First-principles data

DFT (r2SCAN) gives a neutral O vacancy in CdTi4(AsO4)6 in R-3 a change in net magnetic moment per vacancy of 0.00 Bohr magnetons. DFT (r2SCAN) predicts that a neutral Mg vacancy in KMgBi in No. 194 has a change in net magnetic moment per vacancy of 1.99 Bohr magnetons.